Sc2AlGaN4 [C2/m]
functional: r2SCAN
mean distance from the Al site to its 6 nearest neighbours: 2.097 Å

Al4Se3S2 [C2/m]
functional: r2SCAN
mean distance from the Al site to its 6 nearest neighbours: 2.585 Å

AlInF4 [C2/c]
functional: r2SCAN
mean distance from the Al site to its 6 nearest neighbours: 1.815 Å